| crystal | case | theory | remark | electric quadrupole coupling constant C_Q of the O-17 nucleus [MHz] | asymmetry parameter η of the electric field gradient tensor |
|---|---|---|---|---|---|
| am-InGaZnO<sub>4</sub> | O atom (neighbours Zn at 1.90 Å (which has 3 O), Zn at 2.00 Å (4 O), In at 2.17 Å (5 O); 2.03 Å from the defect) at an O vacancy (charge +2; the missing O was bonded to 1 In and 3 Zn; nearest metals Zn at 2.2 Å, In at 2.2 Å, Zn at 2.4 Å, Zn at 2.5 Å and Zn at 3.3 Å) | r²SCAN | such values missed their lab check; a learned potential made the glass | 2.30 | 0.73 |